First-principles data

| Compound | Theory | Remark | ΔE_ads at the bottom of the step, from the free atom (negative for exothermic adsorption) [eV] |
|---|---|---|---|
| lone Mg adatom on stepped Al(111) at the B step (triangular microfacet) | DFT (PBEsol) | the same calculation in r2SCAN+rVV10 missed its lab check on metal adatoms | -1.696 |